First-principles data

Compound; Space group; Theory; Formation energy per atom [eV/atom]
Hf3PdSb7; Pnma; r2SCAN; -0.47